{"formula": "C diffusion along the Σ11 (113)[1-10] symmetric tilt grain boundary in fcc Rh", "xc": "PBEsol", "remark": "the same calculation in r2SCAN missed its lab check", "Q along [11̄0] (formation + migration) [eV]": 1.47, "Q along [332̄] (formation + migration) [eV]": 1.60, "change in diffusion activation energy from bulk to boundary (direction of lowest activation energy) [eV]": -0.35, "effective boundary activation energy with segregation, Q_gb + E_seg, minus the bulk activation energy (lowest-Q direction) [eV]": -0.76}
{"formula": "W self-diffusion along the Σ11 (113)[1-10] symmetric tilt grain boundary in bcc W", "xc": "RPBE", "remark": "the same calculation in r2SCAN missed its lab check", "Q along [11̄0] (formation + migration) [eV]": 2.43, "Q along [332̄] (formation + migration) [eV]": 2.94, "change in diffusion activation energy from bulk to boundary (direction of lowest activation energy) [eV]": -2.44}
{"formula": "diffusion of Bi along the fcc Cu Σ5 (310)[001] symmetric tilt GB", "xc": "r²SCAN", "remark": "this method missed its lab check; may depend on the cell's width", "Q along [001] (formation + migration) [eV]": 1.56, "Q along [13̄0] (formation + migration) [eV]": 1.74, "change in diffusion activation energy from bulk to boundary (direction of lowest activation energy) [eV]": 0.10, "effective boundary activation energy with segregation, Q_gb + E_seg, minus the bulk activation energy (lowest-Q direction) [eV]": -1.56}
{"formula": "Ti impurity diffusion in bulk bcc-Mo", "xc": "RPBE", "remark": "the same calculation in r2SCAN missed its lab check", "activation enthalpy of diffusion, including any defect formation enthalpy [eV]": 4.09}
{"formula": "diffusion of copper along the Σ3 (111)[11̄0] symmetrical tilt grain boundary in face-centered cubic aluminum", "xc": "r²SCAN", "remark": "this method missed its lab check", "Q along [11̄0] (formation + migration) [eV]": 1.26, "Q along [112̄] (formation + migration) [eV]": 1.26, "change in diffusion activation energy from bulk to boundary (direction of lowest activation energy) [eV]": -0.12, "effective boundary activation energy with segregation, Q_gb + E_seg, minus the bulk activation energy (lowest-Q direction) [eV]": -0.11}
{"formula": "Cu diffusion along the (21-31) twin boundary in hcp Ru", "xc": "PBEsol", "remark": "the same calculation in r2SCAN missed its lab check", "Q along [1̄21̄3̄] (formation + migration) [eV]": 2.59, "activation energy including any defect formation (in the plane, perpendicular to [-12-1-3]) [eV]": 3.14, "change in diffusion activation energy from bulk to boundary (direction of lowest activation energy) [eV]": -2.43, "effective boundary activation energy with segregation, Q_gb + E_seg, minus the bulk activation energy (lowest-Q direction) [eV]": -3.17}
{"formula": "Ag self-diffusion in bulk fcc Ag", "xc": "r²SCAN", "remark": "this method missed its lab check", "activation enthalpy of diffusion, including any defect formation enthalpy [eV]": 1.45}
{"formula": "Ti diffusing along the (101̄2) grain boundary with symmetric tilt about [12̄10] in hexagonal close-packed Ti", "xc": "PBEsol", "remark": "the same calculation in r2SCAN missed its lab check; not relaxed in its magnetic state", "Q along [101̄1̄] (formation + migration) [eV]": 1.89, "change in diffusion activation energy from bulk to boundary (direction of lowest activation energy) [eV]": -0.93}
{"formula": "Mo self-diffusion along the coincidence interface of Mo(110) with bcc Ta(110)", "case": "9:8 coincidence cell, rotation angle 19.5°, Ta strained by 1.1% and 1.1%", "xc": "PBEsol", "remark": "the same calculation in r2SCAN missed its lab check; an idealized interface; metastable, as the host can rebuild around the defect; an atom of the conductor has entered the other material", "Q along [1̄11] (formation + migration) [eV]": 4.60, "Q along [11̄2] (formation + migration) [eV]": 4.60}
{"formula": "Mo self-diffusion along the coincidence interface of Mo(110) with TiN(001)", "case": "periodic interface cell with 12:10 surface cells, 26.2° between the lattices, TiN strain -1.9% × -4.1%", "xc": "PBEsol", "remark": "the same calculation in r2SCAN missed its lab check; an idealized interface", "Q along [1̄11] (formation + migration) [eV]": 2.20, "Q along [11̄2] (formation + migration) [eV]": 2.20, "change in diffusion activation energy from bulk to boundary (direction of lowest activation energy) [eV]": -2.03}
{"formula": "diffusion of Ga along the fcc Au Σ5 (310)[001] symmetric tilt GB", "xc": "PBEsol", "remark": "the same calculation in r2SCAN missed its lab check", "Q along [001] (formation + migration) [eV]": 0.70, "Q along [13̄0] (formation + migration) [eV]": 0.82, "change in diffusion activation energy from bulk to boundary (direction of lowest activation energy) [eV]": -0.28, "effective boundary activation energy with segregation, Q_gb + E_seg, minus the bulk activation energy (lowest-Q direction) [eV]": -0.84}